First-principles data

Compound, Symmetry, Case, Functional, Remark, Total magnetization of the cell [Bohr magnetons], Largest local magnetic moment (spin contribution) [Bohr magnetons]
rhombohedral LuAl3O6, R3, "neutral Va_Al defect (site 2 of 3), 40-atom cell", DFT (r2SCAN), -, 3.001, 0.385
trigonal ordered Ga0.5Al0.5P, P3m1, "neutral Va_Al defect (site 2 of 3), 36-atom cell", DFT (PBEsol), doubtful, 0.122, 0.026
lanthanum stannate pyrochlore, -, "neutral Va_O defect (next to 4 La), 44-atom cell", DFT (PBEsol), doubtful, 0.111, 0.010
monoclinic GeSi2N4, P21/m, "neutral Va_N defect (site 3 of 4), 28-atom cell", hybrid DFT (HSE06), doubtful, 0.000, 0.000